compound  symmetry  case  method  remark  lowest zone-center optical phonon frequency (negative if imaginary) [cm^-1]
Y2Ni2Ga  Immm  under biaxial strain of +1.5% in the (001) plane  PET-OMat-S (machine-learned potential)  -  114.0
Mn2CoGa  F-43m  (001) biaxial strain, ε∥ = +3.6%, ε⊥ = 0  HSE06  doubtful  123.3